gas-phase reaction Te(NHMe)2 → TeH(NHMe) + HN=CH2 / PBE0-D3(BJ) (remark: not checked against measurements) / reaction enthalpy change, ΔH_rxn (298 K) 94.1 kJ mol⁻¹ / entropy change of the reaction at 298 K and 1 bar 167 J/(mol K)
vapor-phase conversion of NbBr5 and Zn(C2H5)2 into Nb(C2H5)Br4 and Zn(C2H5)Br by exchange of ligands / CCSD(T)//ωB97X-D3(BJ) (remark: not checked against measurements) / enthalpy change from reactants to products at 298 K -67.4 kJ mol⁻¹
the gas-phase protolysis Ru(CH3)Cp(CO)2 + HCl → RuCpCl(CO)2 + CH4 / ωB97M-V//ωB97X-D3(BJ) (remark: this method missed its lab check on transition metals' reaction enthalpies) / enthalpy change from reactants to products at 298 K -102.9 kJ mol⁻¹ / Gibbs free energy of reaction at 100 °C and 1 bar -102.3 kJ mol⁻¹ / Gibbs free energy of reaction at 200 °C and 1 bar -101.7 kJ mol⁻¹ / Gibbs free energy of reaction at 300 °C and 1 bar -100.9 kJ mol⁻¹ / Gibbs free energy of reaction at 400 °C and 1 bar -99.9 kJ mol⁻¹
gas-phase reaction CH3N(CH3)CH2CH2NCH2 → CH3N(CH3)CHCH2 + CH2NH / RPBE//PBE0-D3(BJ) (remark: not checked against measurements) / molar enthalpy of reaction at 298 K 19.9 kJ mol⁻¹
the gas-phase reaction Al(CH3CH(CH3)O)(CH3)2 + SiH3OSiOSiH3 → Al(Si(CH3)(OSiH3)2)(CH3CH(CH3)O)(CH3), second reactant: a molecular model of a twofold Si, which is a silylene; surface modeled: silica / ωB97M-V//ωB97X-D3(BJ) (remark: not checked against measurements; the new group bends back onto the metal, which a surface may not allow) / enthalpy change from reactants to products at 298 K -121.9 kJ mol⁻¹ / Gibbs free energy of reaction at 100 °C and 1 bar -44.2 kJ mol⁻¹ / Gibbs free energy of reaction at 200 °C and 1 bar -23.2 kJ mol⁻¹ / Gibbs free energy of reaction at 300 °C and 1 bar -2.4 kJ mol⁻¹ / Gibbs free energy of reaction at 400 °C and 1 bar 18.3 kJ mol⁻¹
vapor-phase conversion of PtCl2(CO)2 and BH3 into PtHCl(CO)2 and BH2Cl by exchange of ligands / ωB97M-V//ωB97X-D3(BJ) (remark: not checked against measurements) / enthalpy change from reactants to products at 298 K -80.7 kJ mol⁻¹ / Gibbs free energy of reaction at 100 °C and 1 bar -91.1 kJ mol⁻¹ / Gibbs free energy of reaction at 200 °C and 1 bar -93.9 kJ mol⁻¹ / Gibbs free energy of reaction at 300 °C and 1 bar -96.7 kJ mol⁻¹ / Gibbs free energy of reaction at 400 °C and 1 bar -99.4 kJ mol⁻¹
the gas-phase reaction Al(CH2CHCH2)(CH3)2 → Al(CH2CHCH2)(CH3) + CH3 / rev-vdW-DF2//PBE0-D3(BJ) (remark: not checked against measurements) / molar enthalpy of reaction at 298 K 311.9 kJ mol⁻¹
gas-phase reaction HfCp2Cl2 + cyclo[NHSiH2NHSiH2] → Hf(cyclo[NSiH2NHSiH2])Cp2Cl + HCl, second reactant: a molecular model of a silazane ring of two Si; surface modeled: silicon nitride / PBE0-D3(BJ)//ωB97X-D3(BJ) (remark: not checked against measurements; a structure keeps a stray imaginary mode) / enthalpy change from reactants to products at 298 K 66.3 kJ mol⁻¹
gas-phase reaction Mo(OiPr)5 → Mo(OH)(OiPr)4 + propene / PBE0-D3(BJ) (remark: not checked against measurements) / reaction enthalpy change, ΔH_rxn (298 K) 76.1 kJ mol⁻¹ / entropy change of the reaction at 298 K and 1 bar 185 J/(mol K)
gas-phase reaction MoCl5 + Si(NH2)(OSiH3)3 → Mo(NHSi(OSiH3)3)Cl4 + HCl, second reactant: a molecular model of an amino group on oxide; surface modeled: silicon oxynitride / PBE0-D3(BJ)//ωB97X-D3(BJ) (remark: not checked against measurements) / enthalpy change from reactants to products at 298 K -31.7 kJ mol⁻¹
gas-phase reaction RuCp2 + SiCl(OSiH3)3 → RuCpCl + Si(OSiH3)3(cyclo[CHCHCHCHCH]), second reactant: a molecular model of a chloride; surface modeled: silica / PW6B95-D3(BJ)//ωB97X-D3(BJ) (remark: not checked against measurements) / enthalpy change from reactants to products at 298 K 262.1 kJ mol⁻¹
gas-phase reaction PH3 + HF → PH2F + H2 / ωB97M(2)//PBE0-D3(BJ) / reaction enthalpy change, ΔH_rxn (298 K) 13.0 kJ mol⁻¹